compound & symmetry & system & method & remark & ⟨v$_{F}$⟩ [×10⁵ m/s] \\
\hline
Pd$_{2}$As & #36 & r2SCAN-relaxed structure, a < c < b & LAK & - & 4.63 \\
famatinite-type Cu$_{3}$AsSe$_{4}$ & - & structure optimized with r2SCAN & PBEsol & - & 3.88 \\
LaOsSi3 & I4mm & r2SCAN structure & LAK & - & 6.19 \\
CaGe & #63 & r2SCAN-optimized geometry with lattice parameters c < a < b & LAK & - & 5.28 \\
LuNiGa4 & Cmcm & r2SCAN structure, axes a < c < b & HSE06 & - & 8.98 \\
La$_{3}$HfBi$_{5}$ & #193 & structure optimized with r2SCAN & LAK & without dispersion, so weakly bound layers or chains may lie too far apart & 7.62 \\
Lu$_{5}$Si$_{3}$C & #193 & structure optimized with r2SCAN & LAK & - & 3.02 \\
BaMgGe & P4/nmm & r2SCAN structure & r²SCAN & its Fermi surface is small, so slight doping could change this greatly & 4.68 \\
Nb$_{5}$Se$_{4}$ & #87 & structure optimized with r2SCAN & r2SCAN with spin–orbit coupling & - & 4.02 \\
ZrCu$_{4}$Ag & #216 & structure optimized with r2SCAN & HSE06 & - & 4.98 \\
T1-pentamolybdenum trisilicide & - & structure optimized with r2SCAN & HSE06 & - & 4.55 \\
LaMgAg & #189 & structure optimized with r2SCAN & r²SCAN & - & 3.38 \\
CaCu$_{4}$Al$_{8}$ & #139 & structure optimized with r2SCAN & r²SCAN & - & 8.11 \\
RbAu4In2 & I4/mcm & r2SCAN structure & r2SCAN with spin–orbit coupling & - & 8.39 \\
LaCu2Sn2 & P4/nmm & r2SCAN structure & PBEsol & - & 6.47 \\
Li$_{4}$Ba$_{3}$Sn$_{8}$ & #12 & r2SCAN-relaxed structure, b < c < a & PBEsol & - & 4.65 \\
SrPt$_{5}$ & #191 & structure optimized with r2SCAN & HSE06 & - & 7.22 \\
La3B2N4 & Immm & r2SCAN structure, axes a < b < c & PBEsol & - & 5.12 \\
Pd$_{2}$In & #62 & at the r2SCAN equilibrium geometry, lattice constants ordered b < a < c & LAK & - & 7.62 \\
LiAg & I41/amd & r2SCAN structure & HSE06 & the lattice has imaginary phonons at 295 K in one or more functionals & 11.3 \\
LaHg$_{3}$ & #194 & structure optimized with r2SCAN & HSE06 & - & 6.33 \\
ScNi$_{4}$As$_{2}$ & #136 & structure optimized with r2SCAN & r²SCAN & - & 3.01 \\
L12 Zr$_{3}$Al & - & structure optimized with r2SCAN & r2SCAN with spin–orbit coupling & - & 4.13 \\
SrMgPt & #62 & at the r2SCAN equilibrium geometry, lattice constants ordered b < a < c & HSE06 & - & 7.57 \\
InMo$_{6}$S$_{8}$ Chevrel phase & - & structure optimized with r2SCAN & LAK & - & 2.03 \\
LiLaGe$_{2}$ & #62 & at the r2SCAN equilibrium geometry, lattice constants ordered b < a < c & r²SCAN & - & 3.96 \\
delta-elemental gallium & - & structure optimized with r2SCAN & r²SCAN & - & 10.2 \\
YIr$_{3}$B$_{2}$ & #191 & structure optimized with r2SCAN & HSE06 & - & 6.82 \\
NiPdGe & #129 & structure optimized with r2SCAN & r²SCAN & - & 6.53 \\
LiIrIn2 & Fm-3m & r2SCAN structure & r²SCAN & - & 9.91 \\
CsCl-type LuCd & - & structure optimized with r2SCAN & r2SCAN with spin–orbit coupling & - & 6.39 \\
Sn$_{4}$As$_{3}$ & #166 & structure optimized with r2SCAN & HSE06 & without dispersion, so weakly bound layers or chains may lie too far apart & 10.1 \\